First-principles data

Crystal & System & Method & Remark & ⁶⁹Ga isotropic hyperfine coupling [MHz] & Axial hyperfine coupling constant b of ⁶⁹Ga (with A∥ = a + 2b) [MHz] \\
\hline
alpha-GaN & point defect Fe_i, charge +1, spin 3/2, about C3v symmetry, nucleus: Ga with 4 N at 1.94 to 1.97 Å, 4.06 Å from the atom with the most spin, mean of 3 alike & DD-PBE0 on HSE06 geometries & the isotropic part lacks core polarization & 10.3 & 0.92 \\